Computed values

At the PBE level, alpha-AlNaO2 (space group No. 166) shows a calculated density of 3.487 g/cc, a ⟨dNN⟩ of 2.058 Å, a unit cell dimension a of 2.900 Å, a lattice parameter c of 16.08 Å and an average of the 6 shortest interatomic distances from the Na site of 2.364 Å. Experiment gives it a density of 3.61 g/cm³ (α-NaFeO2 type, high-pressure form, synthesised at 110 kbar and 900 C) and a = 2.868, c = 15.88 Å (α-NaFeO2 type, high-pressure form, synthesised at 110 kbar and 900 C). At the PBE level, tetragonal Tl2Ru (space group No. 141) shows a density of states within about 0.2 eV of the Fermi energy of 0.668 states/eV per atom.